Simulation summary

ThPt12 (space group I4/mmm, tetragonal) by r²SCAN => calculated density 19.42 g/cm^3, formation energy with respect to competing phases 61 meV/atom, cohesive energy (E_coh) 6.04 eV per atom, total DOS at the Fermi energy 0.97 per eV per atom
LaPSe4 (space group P21/m, monoclinic) by HSE06+D3 => total magnetic moment per atom 0.00 μB per atom